First-principles data

Crystal; Case; Theory; Remark; Segregation energy at the most stable site, relative to the most stable site in bulk Ru (negative = bound) [eV]
Mg at a (10-13)[1-210] STGB in hcp Ru; with 1.5 solute atoms per square nanometre; DFT (PBEsol); the same calculation in r2SCAN missed its lab check; -0.68